1. B-Nb2O5 [C2/c], Ca on Nb's site: r2SCAN with HSE06 band edges (remark: the host's gap is unsure; the carriers probably lie mostly on the host's atoms) transition level above valence band (-1/-3) 1.29 eV, transition level below conduction band (-1/-3) 2.77 eV